{"formula": "cubic MgO", "sg": "Fm-3m", "case": "Na at the Mg position complexed with B at the Mg position", "xc": "HSE06", "magnetic moment (q = +1) [Bohr magnetons]": 1, "magnetic moment (q = 0) [Bohr magnetons]": 0, "magnetic moment (q = -1) [Bohr magnetons]": 1, "magnetic moment (q = -2) [Bohr magnetons]": 0}
{"formula": "monoclinic RbZn(HSeO3)2Cl", "sg": "P2/c", "case": "S at the Cl position, under the most favorable growth conditions for the defect", "xc": "r²SCAN with HSE06 band edges", "defect formation energy E^f for a mid-gap Fermi level [eV]": 4.53}
{"formula": "alpha-SnSe", "sg": "Pnma", "case": "interstitial H, in the growth that favours it most", "xc": "r²SCAN+rVV10 with HSE06 band edges", "defect formation energy at the valence band maximum (q = +1) [eV]": 1.05, "defect formation energy at the valence band maximum (q = -1) [eV]": 2.52}
{"formula": "tetragonal Cu2MoSe4", "sg": "P-42m", "case": "Ta at the Mo position", "xc": "r²SCAN+rVV10 with HSE06 band edges", "unpaired-spin count for q = 0": 1, "unpaired-spin count for q = -1": 0.00}